When Sr$_{2}$MnCl$_{6}$ (P2$_{1}$/c) is calculated with r²SCAN+U+rVV10, the shear modulus is 15 GPa and the elastic modulus is 39 GPa.